Compound & Symmetry & System & Functional & Remark & Formation energy from the elements [eV atom⁻¹] & measured \\
\hline
Mo4SSeTe6 & Pm & - & DFT (LDA) & doubtful: it includes the strain energy of another functional's geometry & -0.43 & - \\
Mg$_{2}$CdZnSe$_{4}$ & No. 12 & - & DFT-PBEsol & - & -0.82 & - \\
InGa$_{3}$B$_{2}$Sb$_{6}$ & No. 156 & - & DFT-PBE & doubtful: it includes the strain energy of another functional's geometry & 0.23 & - \\
CoAuSn$_{8}$ & No. 21 & - & DFT-PBE & - & -0.01 & - \\
La2ScInO6 & P4/mmm & - & DFT-PBEsol & doubtful: it includes the strain energy of another functional's geometry & -2.94 & - \\
La$_{2}$FeAlO$_{6}$ & No. 123 & - & WC & doubtful: it includes the strain energy of another functional's geometry & -3.11 & - \\
LaSbTe & No. 129 & - & MACE-MPA-0 (machine-learned potential) & - & -1.31 & - \\
RuFe$_{2}$Pd & No. 123 & - & DFT-PBE & not the ground state & 0.14 & - \\
TiPt$_{4}$Te$_{6}$Se$_{4}$ & No. 156 & - & vdW-DF-cx & - & -0.36 & - \\
Zr2SiN4 & Fd-3m & - & MACE-MPA-0 (machine-learned potential) & - & -1.19 & - \\
orthorhombic LaYO3 & Pnma & started as Pna21 & DFT-PBEsol & doubtful: it includes the strain energy of another functional's geometry & -3.55 & - \\
cubic CaZrO3 & Pm-3m & - & DFT-PBE & doubtful & -3.12 & CaZrO3 (perovskite, Pnma): formation enthalpy -1766.9 kJ/mol (298.15 K) \\
BiP3Se2Te4 & Imm2 & - & MACE-MPA-0 (machine-learned potential) & - & 0.15 & - \\
Lu$_{2}$Co$_{2}$Al & No. 43 & - & DFT-PBE & - & -0.40 & - \\
CsCdClI$_{2}$ & No. 47 & - & DFT-PBE & - & -1.18 & - \\
CrNiC2O6 & R-3 & - & DFT-PBE & - & -1.28 & - \\